First-principles data

Within r2SCAN+SOC, tetragonal MgNbPt2 [P4/mmm] is found to have a density of states within about 0.4 eV of the Fermi level of 0.405 states/eV per atom.

Within r2SCAN meta-GGA, phosphorus on the selenium site (P_Se) (next to 4 Cu) in orthorhombic Cu4TeSe5 [Pmmn] (1 in 20) is found to have a density of states within about 0.4 eV of the Fermi level of 0.554 states/eV per atom.

Within DFT (PBEsol), Ti substituting for Cr in PdCr2Te4 [I41/amd] (1 in 8) is found to have a density of states within about 0.4 eV of the Fermi level of 0.518 states/eV per atom, a spin polarisation near the Fermi level of 18.21 %, a net spin moment of the cell of 18.48 μB and a largest spin moment on one atom of 2.900 μB.

Within optB86b-vdW, BaMg4Ge3 [P4/mmm] is found to have a density of states within about 0.4 eV of the Fermi level of 0.182 states/eV per atom.